At the r²SCAN+D3(BJ)-ATM level, Te-site Se (site 3 of 6) in a sheet of SnSb$_3$Te$_6$ (1 in 12) shows a density of states N(E) averaged over approximately E$_F$ ± 0.4 eV of 0.344 states/eV per atom.
At the hybrid DFT (HSE06) level, a neutral In self-interstitial in Ag$_{12}$CuIn$_3$ [P4/mmm] (32-atom cell) shows a density of states N(E) averaged over approximately E$_F$ ± 0.4 eV of 0.247 states/eV per atom.
At the optB88-vdW level, Si-site Sb in Co$_7$Si [Fm$\bar{3}$m] (1 in 4) shows a density of states N(E) averaged over approximately E$_F$ ± 0.4 eV of 1.401 states/eV per atom, a degree of spin polarisation around E$_F$ of -37.64 % and a maximum atom-resolved spin moment of 1.472 Bohr magnetons.
According to DFT (r2SCAN), SnPb$_2$CdS$_4$ [P4/mmm] has a density of states N(E) averaged over approximately E$_F$ ± 0.4 eV of 0.105 states/eV per atom.
According to HSEsol, PtNi3Ge2 [P4mm] has a density of states N(E) averaged over approximately E$_F$ ± 0.4 eV of 0.173 states/eV per atom.
According to DFT (LDA), Y$_7$Co$_2$Te$_2$ [Imm2] has a density of states N(E) averaged over approximately E$_F$ ± 0.4 eV of 0.937 states/eV per atom.
According to DFT (LDA), B substituting for C (site 3 of 3) in Zr8C4O [P-4m2] (1 in 8) has a density of states N(E) averaged over approximately E$_F$ ± 0.4 eV of 0.558 states/eV per atom.
According to DFT-PBEsol, Al substituting for Pt (4-fold site) in Ba2Pt3AuGa4 [P-4m2] (1 in 12) has a density of states N(E) averaged over approximately E$_F$ ± 0.4 eV of 0.553 states/eV per atom.